Calculated properties

With TASK, we obtain for oxygen vacancy near the a-HfO2/a-InGaZnO4 interface (3.7 Å deep in the a-HfO2 layer measured from interface 1, bonded to 4 Hf) (remark: one site in one model; shallow levels aren't counted; a lower structure may be missing) a charge state stable throughout the band gap of amorphous InGaZnO4 of 2 e.
Calculations on an O vacancy with added 2 F near the interface of amorphous SiO2 on amorphous InGaZnO4 (model 2) (0.5 Å into the amorphous InGaZnO4 from interface 2) with DFT (r2SCAN) (remark: one site in one model; shallow levels aren't counted) yield a charge state stable throughout the band gap of amorphous InGaZnO4 of 0.00 e.
With DFT (r2SCAN), we obtain for interstitial H near the interface of amorphous Al2O3 on amorphous InGaZnO4 (0.4 Å into the amorphous InGaZnO4 from interface 2, bonded to 1 O at charge +1, bonded to 1 In at charge -1) (remark: one site in one model; shallow levels aren't counted) a charge state stable throughout the band gap of amorphous InGaZnO4 of 1 e.